DFT results

Q: What does r²SCAN+rVV10 give for HNMe2 adsorbed on amorphous SiO2 with 4.1 Si-CH3 per nm² (coverage 0.69 × 10¹⁴ cm⁻², molecular state) (remark: one small patch, and a learned potential made the glass)?
A: The deformation energy of the substrate is 0.02 eV, the distortion energy of the adsorbate, E$_{dist}$,ads is 0.01 eV, the interaction energy of the strained adsorbate and surface in the distortion/interaction analysis is -0.54 eV and the nonlocal dispersion component of E$_{ads}$ is -0.30 eV.

Q: What does r²SCAN+rVV10 give for MoOCl$_{4}$ adsorbed on Cl-terminated Si(100)-(2×1) with one Cl per dimer atom (coverage 0.85 × 10¹⁴ cm⁻², molecular state) (remark: the gap nearly closes, so it's sensitive to the cell and method)?
A: The deformation energy of the substrate is 0.02 eV, the distortion energy of the adsorbate, E$_{dist}$,ads is 0.01 eV, the interaction energy of the strained adsorbate and surface in the distortion/interaction analysis is -0.49 eV, the nonlocal dispersion component of E$_{ads}$ is -0.33 eV, the change in zero-point energy upon adsorption is 0.01 eV and the highest harmonic vibrational frequency of the adsorbate is 1054 cm-1.

Q: What does r²SCAN+rVV10 give for WF6 adsorbed on fluorinated monoclinic HfO2(001), with 7.6 bridging F per nm² (coverage 0.95 per nm², intact) (remark: one of several forms of this termination; the surface is metastable, as it has a lower form)?
A: The deformation energy of the substrate is 1.66 eV, the distortion energy of the adsorbate, E$_{dist}$,ads is 3.25 eV, the interaction energy of the strained adsorbate and surface in the distortion/interaction analysis is -6.46 eV and the nonlocal dispersion component of E$_{ads}$ is -0.53 eV.

Q: What does r²SCAN+rVV10 give for thiophene adsorbed on hydroxylated α-Al2O3(0001), with 15.3 bridging OH per nm² (coverage 0.73 × 10¹⁴ cm⁻², molecular state)?
A: The deformation energy of the substrate is 0.02 eV, the distortion energy of the adsorbate, E$_{dist}$,ads is 0.00 eV, the interaction energy of the strained adsorbate and surface in the distortion/interaction analysis is -0.51 eV and the nonlocal dispersion component of E$_{ads}$ is -0.29 eV.